HSE06 on r²SCAN geometries gives a Zn atom (bonded to 4 O; to 5 O without the defect; 2.60 Å from the defect) at an O vacancy holding two H (charge +2; as one H on metal and a hydroxyl; the missing O was bonded to 1 Ga and 3 Zn; nearest metals Ga at 1.6 Å, Zn at 2.1 Å, Zn at 2.1 Å, Zn at 2.6 Å and In at 3.4 Å) in amorphous indium gallium zinc oxide with an atomic ratio of In:Ga:Zn = 1:3:6 (remark: such values missed their lab check; a learned potential made the glass) a quadrupole coupling C_Q of ⁶⁷Zn of 15.1 MHz.
LAK on r²SCAN geometries gives cubic BN (F-43m) containing 1.3×10²¹ cm⁻³ substitutional Si on B sites (1.56% site fraction) (periodic array of neutral dopants, at the undoped r2SCAN lattice, no spin-orbit coupling) (remark: the same calculation in HSE06 missed its lab check) a Fermi level above the valence band edge of 5.839 eV, an optical effective mass of the electrons of 0.428 m_e and a unscreened plasma energy of 2.07 eV.
r²SCAN+rVV10 gives the reaction O-H* + (O)2Zr(C5H5)(NMe2)* → (O)3Zr(C5H5)* + HNMe2 (later ligand exchange; following O-H* + ZrCp(NMe2)3 → O-Zr(C5H5)(NMe2)2* + HNMe2 and then O-H* + O-Zr(C5H5)(NMe2)2* → (O)2Zr(C5H5)(NMe2)* + HNMe2; the grafted Zr is bonded to three O of the surface) on α-Al2O3(0001) hydroxylated to 15.3 bridging OH/nm² (1.37 nm² cell) (remark: the proton has already passed before the step; the saddle may be that of another motion; the starting fragment isn't quite the equation's) a zero-point correction to the activation barrier of -0.05 eV.
PBE0-D3(BJ)/SMD//B3LYP-D4 gives the aqueous oxidation of the Si-H bond of SiH3-H by peracetic acid with HF (3 further explicit waters, etchant at 1 mol/L, its parts already together, one-step oxidation) (remark: this method missed its lab check) a Gibbs energy of the reactant complex relative to the separated reactants (25 °C) of 20.9 kJ/mol, a Gibbs energy of the transition state relative to the separated reactants (Si-O forms, H-O forms, Si-H breaks, O-O breaks and 4 H transfers, 25 °C) of 116.0 kJ/mol and a Gibbs energy of the product complex relative to the separated reactants (25 °C) of -402.2 kJ/mol.
DFT-LDA predicts that perovskite BaTiO3 with 4 Na for Ba and 4 Nb for Ti in 8 formula units (one quasi-random cell, stress-free, space group Cc, pseudocubic axes a ≤ b ≤ c, single domain at 0 K and fixed strain) (remark: the same calculation in r2SCAN+rVV10 missed its lab check; seems to include a switch that may be irreversible; the cell is polar, so this may be a frozen ferroelectric's response) has a permittivity between fields of ±1 MV/cm (along a) of 211, a polarization induced by 1 MV/cm (along a, in the stiffer sense) of 7.61 μC/cm², an energy density stored at 1 MV/cm (along a, in the stiffer sense) of 3.49 J/cm³, a polarization induced by 1 MV/cm (along a, in the softer sense) of 29.53 μC/cm² and an energy density stored at 1 MV/cm (along a, in the softer sense) of 7.56 J/cm³.
PBEsol on r²SCAN geometries predicts that the recoil ejection of Hf from the surface of initially bare monoclinic HfO2(-111), then modified (O replaced by S: 6.9 per nm²) (kick along the outward normal to the Hf atom, which has 5 Hf-S bonds to the surface and lies 1.21 Å below the highest atom, 1.31 nm² cell at 0 K) (remark: not checked against measurements) has a frozen-atom removal energy (to take neutral Hf far away with every atom frozen) of 16.93 eV.
DFT-LDA predicts that MgO:Ba (rock salt, 4 Ba_Mg in 16 f.u.) (one quasi-random cell, stress-free, space group P1, pseudocubic axes a ≤ b ≤ c, single domain at 0 K and fixed strain) (remark: the same calculation in r2SCAN+rVV10 missed its lab check; the rock-salt cell is probably only metastable; the rock-salt cell is partly reconstructed; r2SCAN+rVV10 misses the rise in permittivity seen in real (Be,Mg)O films) has a lowest principal static permittivity of 11.9 and a highest principal static permittivity of 15.7.
LAK ΔSCF on r²SCAN geometries gives the metal atom (of those within 4 Å) whose 1s level changes most at interstitial H (charge +1) in amorphous indium gallium zinc oxide with an atomic ratio of In:Ga:Zn = 1:2:1 (remark: not checked against measurements; a learned potential made the glass; some sites include a lasting rearrangement of the glass) a scatter (1σ) of the core-level Ga 2p binding-energy shift (over 9 sites where that is Ga) of 0.33 eV, a scatter (1σ) of the core-level In 3d binding-energy shift (over 10 sites where that is In) of 0.35 eV and a scatter (1σ) of the core-level Zn 2p binding-energy shift (over 13 sites where that is Zn) of 0.34 eV.
LAK on r²SCAN geometries gives a Zn atom (bonded to 4 O; 2.87 Å from the defect) at interstitial H (charge -1; as H on metal; nearest metals In at 1.8 Å, In at 2.2 Å, Ga at 2.7 Å, Zn at 2.8 Å and Ga at 2.9 Å) in amorphous indium gallium zinc oxide with an atomic ratio of In:Ga:Zn = 2:1:2 (remark: such values missed their lab check; a learned potential made the glass; usually not the lowest form at this charge) a quadrupole coupling C_Q of ⁶⁷Zn of 15.7 MHz.
HSE06 hybrid DFT predicts that the W_Hf–Y_Zr pair in HZO in Pc (an ordered alloy, in its lowest form at each charge) (remark: the supercell may bias an open shell's anisotropy; not checked against measurements) has a lowest principal value of the elastic dipole (positive if it expands the crystal) (charge -1, Fermi level at the valence band top) of 1.4 eV, a middle principal value of the elastic dipole (positive if it expands the crystal) (charge -1, Fermi level at the valence band top) of 5.9 eV and a highest principal value of the elastic dipole (positive if it expands the crystal) (charge -1, Fermi level at the valence band top) of 9.7 eV.
ωB97M-V/SMD//B3LYP-D4 predicts that the reaction of water with Si(SiH3)3-F (a cluster model for silicon previously etched with a halogen) that breaks the Si-F bond in aqueous solution (1 further explicit water, in pure water, direct path with no adduct) (remark: this method missed its lab check) has a gas-phase electronic part of the Gibbs energy barrier at 25 °C of 73.5 kJ/mol, a continuum solvation part of the Gibbs energy barrier at 25 °C of -20.1 kJ/mol, a zero-point part of the Gibbs energy barrier at 25 °C of 3.8 kJ/mol, a thermal enthalpy part of the Gibbs energy barrier at 25 °C of -4.8 kJ/mol and an entropic (-TΔS) part of the Gibbs energy barrier at 25 °C of 46.4 kJ/mol.
DFT-LDA predicts that Sr-doped polar orthorhombic (Pca2_1) Hf0.5Zr0.5O2 with Sr on 3.12% of cation sites, compensating vacancies on 1.56% and uncompensated vacancies on 1.56% of the O sites (stress-free, one quasi-random Zr16Hf15SrO62 cell, uniform polarization reversal with the polar and spacer layers swapping roles) (remark: not checked against measurements) has a switching barrier of 49.5 meV per formula unit, an energy of the reversed state relative to the start, with the dopants left in place of 25.6 meV per formula unit and a spontaneous polarization (half the charge switched along c) of 50.4 μC/cm².